Simulation summary

According to MACE-MPA-0 (machine-learned potential), rhombohedral Ta₄Ti in R-3m has a lowest optical phonon at the zone centre (negative if imaginary) of 74.44 cm⁻¹.